{"compound": "WC", "space_group": "P-6m2", "system": "Cd solute, chemical potentials bounded by the elemental phases or spontaneous vacancy formation, competing compounds not considered", "method": "PBEsol on r2SCAN geometries", "remark": "the same calculation in r2SCAN missed its lab check", "equilibrium activation energy of diffusion by W vacancies, from its most stable site (W-rich) [eV]": 9.99, "equilibrium activation energy of diffusion by W vacancies, from its most stable site (C-rich) [eV]": 9.50}
{"compound": "W2C", "space_group": "P-31m", "system": "K solute, chemical potentials bounded by the elemental phases or spontaneous vacancy formation, competing compounds not considered", "method": "RPBE on r2SCAN geometries", "remark": "the same calculation in r2SCAN missed its lab check", "equilibrium activation energy of diffusion by W vacancies, from its most stable site (W-rich) [eV]": 4.01, "equilibrium activation energy of diffusion by W vacancies, from its most stable site (C-rich) [eV]": 3.96}